Computed values

crystal	space group	case	method	remark	b(⁹¹Zr) (axial hf coupling, A∥ = a + 2b) [MHz]
monoclinic ZrO₂	#14	Sr_{Zr}, charge -1, spin 1/2, about C1 symmetry, nucleus: Zr with 7 O at 2.03 to 2.32 Å, 3.92 Å from the atom with the most spin	DD-PBE0 on HSE06 geometries	this charge is never the stable one; the isotropic part lacks core polarization	-3.89
HfZrO4	Pc	La on Zr's site next to Si on Hf's site, polar orthorhombic phase, Hf and Zr in alternate (001) planes, charge 0, spin 1/2, about C1 symmetry, nucleus: Zr with 7 O at 2.03 to 2.41 Å, 2.05 Å from the atom with the most spin	PBEsol on HSE06 geometries	a lower, rearranged state exists; the isotropic part lacks core polarization	-0.63